Computed values

HSE06 on r²SCAN geometries gives an O atom (bonded to 2 In and 1 Ga at 1.93 to 2.12 Å) in amorphous In-Ga oxide (In:Ga = 1:1) (defect-free, quenched sample 5) (remark: such values missed their lab check; a learned potential made the glass) a C_Q(¹⁷O) of 2.57 MHz.

LAK on r²SCAN geometries gives an O atom (bonded to 2 In and 1 Zn; 1.97 Å from the defect) at an O vacancy (charge +2; the missing O was bonded to 3 In and 1 Ga; nearest metals In at 2.0 Å, In at 2.2 Å, Ga at 2.4 Å, In at 2.8 Å and Zn at 3.6 Å) in low-density non-crystalline InGaZnO4 (mass density 4.75 g/cm³) (remark: such values missed their lab check; a learned potential made the glass; includes a lasting rearrangement of the glass) a C_Q(¹⁷O) of 4.19 MHz.

DFT (r2SCAN) gives an O atom (bonded to 1 In and 2 Ga; to 3 Ga without the defect; 1.69 Å from the defect) at an O vacancy with one H 4.3 Å away (charge +1; as H on metal; the missing O was bonded to 1 In and 2 Ga; the metals nearest to the vacant site are Ga at 1.9 Å, In at 2.0 Å, Ga at 2.3 Å, In at 2.9 Å and Ga at 3.5 Å) in non-crystalline In-Ga oxide of metal composition In:Ga = 1:2 (remark: such values missed their lab check; a learned potential made the glass) a C_Q(¹⁷O) of 5.88 MHz and a quadrupole asymmetry parameter η of 0.69.

LAK on r²SCAN geometries predicts that an O atom (bonded to 3 Ga; 1.75 Å from the defect) at interstitial H (charge -1; as a hydroxyl; nearest metals Ga at 2.2 Å, Ga at 2.3 Å, Ga at 2.3 Å, Ga at 2.6 Å and Ga at 2.7 Å) in amorphous In-Ga oxide (In:Ga = 1:5) (remark: such values missed their lab check; a learned potential made the glass; metals trap two of the electrons, and in HSE06 such forms are almost never as stable as charge +1; includes a lasting rearrangement of the glass) has a C_Q(¹⁷O) of 4.21 MHz.